{"formula": "Ga-Zn-O in the amorphous phase (Ga:Zn at. ratio 1:2)", "case": "O atom (neighbours Zn at 1.86 Å (which has 2 O), Zn at 1.90 Å (4 O), Zn at 2.05 Å (4 O), Zn at 2.10 Å (4 O); 2.67 Å from the defect) at an O vacancy (charge 0; the missing O was bonded to 1 Ga and 3 Zn; nearest metals Zn at 1.4 Å, Ga at 1.7 Å, Zn at 2.5 Å, Zn at 2.7 Å and Zn at 2.8 Å), spectral broadening 1 eV, measured ZnO peak used as the energy calibration standard", "xc": "r2SCAN with half a core hole", "remark": "not checked against measurements; a learned potential made the glass", "O K-edge absorption cross section at the 1st of 2 peaks [Mb]": 1.05, "X-ray absorption cross-section σ at the 2nd of 2 O K-edge peaks [Mb]": 1.19}
{"formula": "amorphous InGaZnO4 cooled from the melt at 3 K/ps", "case": "O atom (neighbours Ga at 1.79 Å (which has 4 O), In at 2.08 Å (6 O), In at 2.19 Å (6 O)), sample 7, generated by quenching, no defect introduced, smeared by 1 eV, energy axis anchored to the peak position measured for ZnO", "xc": "LAK with a full core hole on r2SCAN geometries", "remark": "not checked against measurements; a learned potential made the glass", "O K-edge absorption cross section at the 1st of 3 peaks [Mb]": 0.93, "X-ray absorption cross-section σ at the 2nd of 3 O K-edge peaks [Mb]": 0.81, "O K-edge absorption cross section at the 3rd of 3 peaks [Mb]": 0.45}
{"formula": "a-In–Ga–Zn–O with cation ratio In:Ga:Zn = 1:2:1", "case": "O atom (neighbours Ga at 1.84 Å (which has 5 O), Ga at 1.87 Å (4 O), Zn at 2.33 Å (6 O)), sample 7, generated by quenching, no defect introduced, smeared by 1 eV, energy axis anchored to the peak position measured for ZnO", "xc": "r2SCAN with half a core hole", "remark": "not checked against measurements; a learned potential made the glass", "O K-edge absorption cross section at the 1st of 2 peaks [Mb]": 1.11, "X-ray absorption cross-section σ at the 2nd of 2 O K-edge peaks [Mb]": 1.18}
{"formula": "a-In–Ga–Zn–O with cation ratio In:Ga:Zn = 1:4:1", "case": "O atom (neighbours Ga at 1.85 Å (which has 4 O), Ga at 1.87 Å (4 O), In at 2.28 Å (6 O); 2.49 Å from the defect) at an O vacancy (charge 0; the missing O was bonded to 2 Ga and 1 Zn; nearest metals Ga at 1.6 Å, Zn at 1.7 Å, Ga at 2.2 Å, Ga at 2.6 Å and In at 3.3 Å), spectral broadening 1 eV, measured ZnO peak used as the energy calibration standard", "xc": "r2SCAN with half a core hole", "remark": "not checked against measurements; a learned potential made the glass", "O K-edge absorption cross section at the 1st of 4 peaks [Mb]": 1.34, "X-ray absorption cross-section σ at the 2nd of 4 O K-edge peaks [Mb]": 0.85, "O K-edge absorption cross section at the 3rd of 4 peaks [Mb]": 0.75, "oxygen K-edge X-ray absorption cross section at peak 4 of 4 [Mb]": 0.63}
{"formula": "Ga-Zn-O in the amorphous phase (Ga:Zn at. ratio 1:1)", "case": "O atom (neighbours Zn at 1.90 Å (which has 4 O), Zn at 1.91 Å (4 O), Zn at 1.93 Å (4 O)), sample 6, generated by quenching, no defect introduced, smeared by 1 eV, energy axis anchored to the peak position measured for ZnO", "xc": "r2SCAN with a full core hole", "remark": "not checked against measurements; a learned potential made the glass", "O K-edge absorption cross section at the 1st of 5 peaks [Mb]": 1.02, "X-ray absorption cross-section σ at the 2nd of 5 O K-edge peaks [Mb]": 0.76, "O K-edge absorption cross section at the 3rd of 5 peaks [Mb]": 0.62, "oxygen K-edge X-ray absorption cross section at peak 4 of 5 [Mb]": 0.58, "oxygen K-edge X-ray absorption cross section at peak 5 of 5 [Mb]": 0.37}
{"formula": "In-Zn-O in the amorphous phase (In:Zn at. ratio 1:2)", "case": "O atom (neighbours In at 2.05 Å (which has 4 O), In at 2.15 Å (5 O), In at 2.27 Å (5 O); 2.35 Å from the defect) at an O vacancy (charge +2; the missing O was bonded to 2 In and 2 Zn; nearest metals Zn at 2.2 Å, In at 2.5 Å, Zn at 2.6 Å, In at 2.6 Å and Zn at 3.3 Å), spectral broadening 1 eV, measured ZnO peak used as the energy calibration standard", "xc": "r2SCAN with half a core hole", "remark": "not checked against measurements; a learned potential made the glass", "O K-edge absorption cross section at the 1st of 3 peaks [Mb]": 1.09, "X-ray absorption cross-section σ at the 2nd of 3 O K-edge peaks [Mb]": 0.74, "O K-edge absorption cross section at the 3rd of 3 peaks [Mb]": 1.00}
{"formula": "amorphous In-Ga-Zn oxide (In:Ga:Zn = 1:1:2)", "case": "O atom (neighbours Ga at 1.87 Å (which has 4 O), In at 2.09 Å (5 O), In at 2.21 Å (7 O), Zn at 2.44 Å (5 O)), defect-free, quenched sample 5, 1 eV broadening, energy scale calibrated to ZnO's measured peak", "xc": "LAK with a full core hole on r2SCAN geometries", "remark": "not checked against measurements; a learned potential made the glass", "O K-edge absorption cross section at the 1st of 2 peaks [Mb]": 0.55, "X-ray absorption cross-section σ at the 2nd of 2 O K-edge peaks [Mb]": 0.97}
{"formula": "amorphous In-Ga oxide (In:Ga = 1:2)", "case": "O atom (neighbours Ga at 1.86 Å (which has 4 O), Ga at 1.89 Å (5 O), In at 2.10 Å (5 O); 2.72 Å from the defect) at an O vacancy (charge 0; the missing O was bonded to 2 Ga; nearest metals Ga at 1.6 Å, Ga at 1.7 Å, Ga at 2.6 Å, In at 3.3 Å and In at 3.5 Å), 1 eV broadening, energy scale calibrated to ZnO's measured peak", "xc": "r2SCAN with a full core hole", "remark": "not checked against measurements; a learned potential made the glass", "O K-edge absorption cross section at the 1st of 3 peaks [Mb]": 1.24, "X-ray absorption cross-section σ at the 2nd of 3 O K-edge peaks [Mb]": 0.68, "O K-edge absorption cross section at the 3rd of 3 peaks [Mb]": 0.44}
{"formula": "amorphous In-Ga-Zn oxide (In:Ga:Zn = 4:1:1)", "case": "O atom (of a hydroxyl; neighbours Ga at 1.93 Å (which has 5 O), In at 2.25 Å (6 O); H at 0.971 Å; 0.97 Å from the defect) at interstitial H (charge +1; as a hydroxyl; nearest metals Ga at 2.3 Å, Ga at 2.6 Å, In at 2.7 Å, Zn at 3.2 Å and In at 3.2 Å), 1 eV broadening, energy scale calibrated to ZnO's measured peak", "xc": "r2SCAN with half a core hole", "remark": "not checked against measurements; a learned potential made the glass", "O K-edge absorption cross section at the 1st of 2 peaks [Mb]": 1.36, "X-ray absorption cross-section σ at the 2nd of 2 O K-edge peaks [Mb]": 0.95}
{"formula": "In-Zn-O in the amorphous phase (In:Zn at. ratio 5:1)", "case": "O atom (neighbours Zn at 1.92 Å (which has 4 O), In at 2.12 Å (5 O), In at 2.20 Å (6 O)), sample 3, generated by quenching, no defect introduced, smeared by 1 eV, energy axis anchored to the peak position measured for ZnO", "xc": "r2SCAN with a full core hole", "remark": "not checked against measurements; a learned potential made the glass", "O K-edge absorption cross section at the 1st of 2 peaks [Mb]": 0.82, "X-ray absorption cross-section σ at the 2nd of 2 O K-edge peaks [Mb]": 0.70}
{"formula": "Ga-Zn-O in the amorphous phase (Ga:Zn at. ratio 1:5)", "case": "O atom (neighbours Ga at 1.84 Å (which has 4 O), Ga at 1.88 Å (4 O), Ga at 1.97 Å (3 O); 3.52 Å from the defect) at an O vacancy (charge 0; the missing O was bonded to 1 Ga and 3 Zn; nearest metals Ga at 1.6 Å, Zn at 1.7 Å, Zn at 2.6 Å, Zn at 2.8 Å and Ga at 3.2 Å), spectral broadening 1 eV, measured ZnO peak used as the energy calibration standard", "xc": "r2SCAN with a full core hole", "remark": "not checked against measurements; a learned potential made the glass", "O K-edge absorption cross section at the 1st of 3 peaks [Mb]": 1.02, "X-ray absorption cross-section σ at the 2nd of 3 O K-edge peaks [Mb]": 1.17, "O K-edge absorption cross section at the 3rd of 3 peaks [Mb]": 0.71}
{"formula": "In-Ga-O in the amorphous phase (In:Ga at. ratio 2:1)", "case": "O atom (of a hydroxyl; neighbours Ga at 1.95 Å (which has 5 O), Ga at 2.03 Å (6 O), In at 2.32 Å (5 O); H at 0.994 Å; 0.99 Å from the defect) at interstitial H (charge +1; as a hydroxyl; nearest metals Ga at 2.5 Å, Ga at 2.6 Å, Ga at 2.6 Å, In at 2.8 Å and In at 2.9 Å), spectral broadening 1 eV, measured ZnO peak used as the energy calibration standard", "xc": "r2SCAN with half a core hole", "remark": "not checked against measurements; a learned potential made the glass", "O K-edge absorption cross section at the 1st of 3 peaks [Mb]": 1.05, "X-ray absorption cross-section σ at the 2nd of 3 O K-edge peaks [Mb]": 1.20, "O K-edge absorption cross section at the 3rd of 3 peaks [Mb]": 1.45}
{"formula": "Ga-Zn-O in the amorphous phase (Ga:Zn at. ratio 5:1)", "case": "O atom (neighbours Ga at 1.82 Å (which has 4 O), Ga at 1.84 Å (4 O), Ga at 1.98 Å (5 O)), sample 1, generated by quenching, no defect introduced, smeared by 1 eV, energy axis anchored to the peak position measured for ZnO", "xc": "r2SCAN with half a core hole", "remark": "not checked against measurements; a learned potential made the glass", "O K-edge absorption cross section at the 1st of 3 peaks [Mb]": 0.81, "X-ray absorption cross-section σ at the 2nd of 3 O K-edge peaks [Mb]": 1.14, "O K-edge absorption cross section at the 3rd of 3 peaks [Mb]": 1.05}
{"formula": "amorphous Ga2O3", "case": "O atom (neighbours Ga at 1.80 Å (which has 4 O), Ga at 1.83 Å (4 O), Ga at 1.92 Å (5 O)), defect-free, quenched sample 5, 1 eV broadening, energy scale calibrated to ZnO's measured peak", "xc": "LAK with a full core hole on r2SCAN geometries", "remark": "not checked against measurements; a learned potential made the glass", "O K-edge absorption cross section at the 1st of 4 peaks [Mb]": 1.09, "X-ray absorption cross-section σ at the 2nd of 4 O K-edge peaks [Mb]": 0.80, "O K-edge absorption cross section at the 3rd of 4 peaks [Mb]": 0.89, "oxygen K-edge X-ray absorption cross section at peak 4 of 4 [Mb]": 0.45}
{"formula": "a-In–Ga–Zn–O with cation ratio In:Ga:Zn = 2:1:2", "case": "O atom (neighbours Zn at 1.99 Å (which has 4 O), In at 2.18 Å (4 O), In at 2.24 Å (5 O), In at 2.31 Å (6 O)), sample 6, generated by quenching, no defect introduced, smeared by 1 eV, energy axis anchored to the peak position measured for ZnO", "xc": "r2SCAN with a full core hole", "remark": "not checked against measurements; a learned potential made the glass", "O K-edge absorption cross section at the 1st of 2 peaks [Mb]": 1.02, "X-ray absorption cross-section σ at the 2nd of 2 O K-edge peaks [Mb]": 0.93}
{"formula": "In-Ga-O in the amorphous phase (In:Ga at. ratio 1:5)", "case": "O atom (of a hydroxyl; neighbours Ga at 1.91 Å (which has 4 O), Ga at 1.97 Å (5 O); H at 0.999 Å; 1.0 Å from the defect) at interstitial H (charge +1; as a hydroxyl; nearest metals Ga at 2.3 Å, Ga at 2.4 Å, Ga at 2.5 Å, In at 3.1 Å and In at 3.2 Å), spectral broadening 1 eV, measured ZnO peak used as the energy calibration standard", "xc": "LAK with a full core hole on r2SCAN geometries", "remark": "not checked against measurements; a learned potential made the glass", "absorption cross-section at the only O K-edge peak [Mb]": 1.71}